First-principles data

Task: estimate the r²SCAN+rVV10 result for C₄H₂₀B₆N₂O₁₄ (P1̄, #2).
Answer: average Bader volume of C 7.8 Å3, average Bader volume of H 3.6 Å3, average Bader volume of B 1.4 Å3, average Bader volume of O 16.6 Å3 and average Bader volume of N 10.6 Å3

Task: estimate the r2SCAN result for RaPtO₃ (P6₃mc, #186).
Answer: average Bader volume of Ra 28.1 Å3, average Bader volume of Pt 13.0 Å3 and average Bader volume of O 13.6 Å3

Task: estimate the r2SCAN result for Nb₅Ru₆In (P2/m, #10).
Answer: average Bader volume of Nb 13.2 Å3, average Bader volume of Ru 18.2 Å3 and average Bader volume of In 15.3 Å3

Task: estimate the r²SCAN+rVV10 result for Cs4Sb2Se5 (Cm).
Answer: average Bader volume of Cs 39.5 Å3, average Bader volume of Sb 35.7 Å3 and average Bader volume of Se 43.1 Å3